Compound & Space group & System & Functional & Remark & Result \\
\hline
VFe (110) & Pm-3m, No. 221 & - & RPBE & - & ΔE_H (RPBE) -0.62 eV; OH adsorption energy (RPBE) -1.29 eV; RPBE adsorption energy of H relative to that of OH 0.66 eV \\
Sc$_5$O$_2$ & C2/m, No. 12 & - & DFT-LDA & - & volume per atom 16 Å^3/atom \\
CuNi$_7$Ta$_{16}$O$_{48}$ & P-1, No. 2 & - & HSE06 hybrid DFT & - & ΔH$_f$ -2.6 eV atom⁻¹ \\
Cu2ZnGeTeS3 & Cm & Ir on Cu's site & r2SCAN, against HSE06's band edges & - & position of the defect's donor level below E$_{CBM}$ 0.54 eV; acceptor energy level E$_A$ measured from the top of the valence band 0.85 eV; ionisation energy of the defect's deepest level with respect to the closer band edge 0.54 eV; peak emission energy E$_{em}$ of the defect 0.43 eV; classical energy barrier to non-radiative capture at the defect 0.28 eV \\
RhIr$_4$ (101) & I4/m, No. 87 & - & r2SCAN meta-GGA & - & surface formation energy 3.1 J m⁻² \\
Ni$_{25}$Si$_9$ & P-3, No. 147 & - & r2SCAN meta-GGA & - & bulk modulus 225 GPa \\
Zr3N2 & R-3c & (01-12) surface & the study of adsorption in BEEF-vdW (on RPBE's structures) & - & σ$_{BEEF}$-vdW(ΔE$_{ads}$(O)) 0.28 eV \\
Ba$_7$Sr$_8$Mg(O$_2$)$_{16}$ & P1, No. 1 & - & r2SCAN0 & - & volumetric mass density 4.98 g cm⁻³; energy relative to competing phases 61 meV atom⁻¹ \\
Sc$_4$TiN$_5$ & I4/m, No. 87 & - & r2SCAN meta-GGA & - & average surface energy γ$_{avg}$ of the Wulff particle 1.367 J m⁻²; Wulff shape flatness 1.03; elongation of the equilibrium crystal shape 1; sphericity Ψ of the equilibrium particle shape 0.81; nanoparticle formation energy (size 5 nm) -1.994 eV atom⁻¹ \\
Ga$_8$As$_7$N & F-43m, No. 216 & - & r2SCAN+rVV10 & - & volume per atom 21 Å^3/atom \\
NdBiO$_2$Cl$_2$ & P4/nmm, No. 129 & - & r2SCAN+rVV10 & 4f moments left out & net spin moment 0.0 Bohr magnetons per atom \\
Mn2Fe3Al4 & P1 & - & r2SCAN meta-GGA & - & shear elastic modulus 58 GPa; modulus of elasticity 150 GPa \\
ZnGaAlS$_4$ (102) & I-4, No. 82 & - & r2SCAN meta-GGA & - & surface formation energy 0.7 J m⁻² \\
CaHfO$_3$ & R-3, No. 148 & - & DD-r2SCANH with spin-orbit coupling & - & excess of the smallest direct bandgap over the fundamental bandgap at the DD-r2SCANH level 0.06 eV \\
Ta$_2$VC$_2$ & R-3m, No. 166 & dilute P impurity & r2SCAN meta-GGA & - & solution energy of P on the C site 0.93 eV; solution energy of P on the C site at saturation 2.55 eV; misfit volume of substitutional phosphorus on the carbon sublattice 9.1 Å3 \\
Cu$_2$ZnGeTe$_4$ & I-4, No. 82 & - & HSE06+D3 & - & calculated band-gap energy 0.7 eV \\